barium lead fluoride (BaPbF6) (R-3, rhombohedral), (11-20) surface, d_slab = 3.7 Å
functional: mBEEF
electron affinity: 5.49 eV

CdCN2(10-10) surface (R-3m, rhombohedral), d_slab = 6.1 Å
functional: DFT (LDA)
electron affinity: 4.96 eV

K5H4F(100) surface (Immm, orthorhombic), d_slab = 3.9 Å
functional: DFT (r2SCAN)
electron affinity: 0.51 eV

LuOBr, isolated sheet
functional: LAK
electron affinity: 3.04 eV